Simulation summary

With DD-PBE0 on HSE06 geometries, we obtain for B on Mg's site in MgO [Fm-3m] (charge 0, spin 1/2, about C3v symmetry, nucleus: Mg with 6 O at 1.96 to 2.13 Å, 4.7 Å from the atom with the most spin, mean of 3 alike) a quadrupole coupling eQVzz/h of ²⁵Mg of -9.00 MHz and a net spin on the atom (in its Voronoi cell) of 0.003 electrons.